DFT results

At the PET-OMAD-S (machine-learned potential) level, Zr2TiN3 in P2/m shows a bulk modulus of 245 GPa.

At the PBEsol level, Heusler MnFe2Al in Fm-3m (+0.8% uniaxial strain along [110]) (remark: not the ground state) shows a density of 7.287 g/cm³, a mean distance to the nearest neighbour of 2.422 Å, a shortest distance from Mn to its first shell of neighbours of 2.422 Å, a longest distance from Mn to its first shell of neighbours of 2.436 Å and a mean transverse strain of -0.175 %.